DFT results

Pd2AuBi, (110) film, about 9 Å thick, with Ag for the outermost Au | HSE06 (remark: doubtful) | average DOS within approximately ±0.2 eV of the Fermi level 0.361 states/eV per atom
FePt4Ni3 (space group I4/mmm) | HSEsol | average DOS within approximately ±0.2 eV of the Fermi level 0.249 states/eV per atom | spin polarisation near the Fermi level -17.13 % | highest spin magnetic moment among all atomic sites 3.688 μB
Ni3Si (space group Pm-3m), (311) facet, film 6.3 angstroms in thickness | r2SCAN+rVV10 | average DOS within approximately ±0.2 eV of the Fermi level 0.904 states/eV per atom
Pt7Ni2, (11-20) surface slab, approximately 7 Å thick, {211} in cubic notation, with gold replacing the outermost platinum | r2SCAN | average DOS within approximately ±0.2 eV of the Fermi level 0.757 states/eV per atom | spin polarisation near the Fermi level -30.74 % | highest spin magnetic moment among all atomic sites 1.215 μB